r2SCAN gives As2BrHMn4 (P-4m2, tetragonal) a net spin moment of 0.00 Bohr magnetons per atom.
r2SCAN+rVV10 predicts that BiAsS3 (P1) has a net spin moment of 0.00 Bohr magnetons per atom.
r2SCAN+U predicts that O4TcTi (I4_1md, tetragonal) has a bulk modulus B0 of 241 GPa.
r2SCAN+rVV10 predicts that H12Mn2Na3V2(101) surface (P-4, tetragonal) has a surface energy of 0.77 J m-2.
r2SCAN gives FeMnTa4 (P4/nmm, tetragonal) a mass density of 14.37 g cm⁻³, an energy relative to competing phases of 82 meV per atom, a cohesive energy per atom of 6.62 eV per atom and a DOS at EF of 0.66 per eV per atom.
PBEsol+DMFT at 600 K, paramagnetic predicts that VSi17N24 (Pm) (double counting: following, bands: pbesol, kelvin: 600) has a charge gap of the paramagnetic DMFT solution of 0.0 eV, a largest long-lived local moment of the paramagnet along a single axis from dynamical mean-field theory of 0.90 Bohr magnetons and a maximum instantaneous local moment along a single axis (DMFT) of 1.70 Bohr magnetons.
r2SCAN predicts that CuHgPu (P-62m, hexagonal) has a calculated band gap Eg of 0.00 eV.
r2SCAN+U gives K2LaO9OsTi2 (P-3m1, trigonal) a bulk modulus B0 of 194 GPa.